Simulation summary

Within HSE06, Mg2InPN4(110) (Pmn21) (top layer In, then N, from the bulk band edges) is found to have a conduction band minimum below the vacuum level of 1.69 eV. Cd2Si2AsP3(100) (C2) (top layer half a layer of AsP, then CdSi, from the bulk band edges) was studied in r²SCAN, where its conduction band minimum below the vacuum level equals 4.14 eV. The (010) surface plane of BaMnF4 (barium manganese tetrafluoride) (Cmc21) (top layer F, then F and Ba, from the bulk band edges) was studied in r2SCAN+U, where its conduction band minimum below the vacuum level equals 1.56 eV. The (11-1) surface of AgCuIn2Te2Se2 (C2) (ending in Se over In, from the bulk band edges) was studied in HSE06, where its conduction band minimum below the vacuum level equals 4.81 eV.